Calculated properties

Sc6NiIn2 (space group P-62m) / r2SCAN / partial DOS of Sc 3d states at E_F per eV and Sc atom 0.77 / partial DOS of Ni 3d states at E_F per eV and Ni atom 0.23 / partial DOS of In 5s states at E_F per eV and In atom 0.015 / partial DOS of In 5p states at E_F per eV and In atom 0.25
Pr(HF)(BF4)2F (space group P2_1/m) / r2SCAN / formation energy -3.27 eV atom⁻¹
DyAuAl (space group Pnma) / r2SCAN / DOS(E_F) 0.50 per eV per atom
defect wurtzite C2HN3 / HSE06 / theoretical electronic band gap 6.10 eV
ZrV14W (space group Cmmm) / r2SCAN / EFG tensor eigenvalue V_zz for Zr -5.49 ×10²¹ V/m² / zirconium electric field gradient (EFG) asymmetry parameter 0.67 / magnitude of the Zr quadrupole coupling constant 23.4 MHz / highest-frequency Zr NQR line 6.53 MHz / EFG tensor eigenvalue V_zz for W -9.12 ×10²¹ V/m² / tungsten electric field gradient (EFG) asymmetry parameter 0.75
CsNaGa2H8 (space group R-3) / r²SCAN shifted to the HSE06 gap / real part of the refractive index at 589 nm with the electric field perpendicular to c 1.65 / index of refraction along c at a wavelength of 589 nm 1.64
SrCa3Pd2 (space group C2/m) / r²SCAN+rVV10 / palladium 4d occupation number per atom 9.7 / palladium 4d band centre (filled states only, Fermi level at zero) -2.90 eV
Au5InSb2 (space group P2_1/m) / r2SCAN / formation energy 0.01 eV atom⁻¹
Cs4Fe2O5 (space group C2/c) / r²SCAN+U / VB1–VB2 splitting in the spin channel of the VBM 0.00 eV
YbGa2Se4 (space group Cccm) / r²SCAN+rVV10 / partial DOS of Yb 5d states at E_F per eV and Yb atom 0.002 / partial DOS of Yb 4f states at E_F per eV and Yb atom 1.38 / partial DOS of Ga 4s states at E_F per eV and Ga atom 0.002 / partial DOS of Ga 4p states at E_F per eV and Ga atom 0.001 / partial DOS of Se 4p states at E_F per eV and Se atom 0.002
Ca2PuO4 (space group Pbam) / r2SCAN / electron effective mass along c 8.5 m_e / m_e*[010] 18 m_e / electron mass parallel to the a-axis 43 m_e
Ca3Ag5 (space group P-62m) / r2SCAN / L* value 87 / CIELAB red-green coordinate a* 4 / b* 3 / C* 5
NaRaSb (space group P-62m) / HSE06 / theoretical direct band gap 1.23 eV / theoretical band gap in the presence of spin-orbit coupling 1.09 eV / theoretical lowest direct energy gap with spin–orbit effects 1.09 eV
CoRh2Ir8 (space group C2/m) / r2SCAN / modulus of elasticity in shear 205 GPa / Young's modulus of elasticity 512 GPa / Poisson's ratio ν 0.25 / mass per unit volume 19.6 g/cm3 / B 340 GPa / A^U 0.23
MnTiV2O6 (space group P1) / r²SCAN+U / elastic modulus c11 314 GPa / elastic modulus c12 161 GPa / elastic modulus c13 137 GPa / elastic modulus c22 314 GPa / elastic modulus c23 140 GPa / elastic modulus c33 293 GPa
Ca2RuAl3 (space group R-3m) / r2SCAN / partial DOS of Ca 3d states at E_F per eV and Ca atom 0.39 / partial DOS of Ru 4d states at E_F per eV and Ru atom 1.29 / partial DOS of Al 3p states at E_F per eV and Al atom 0.44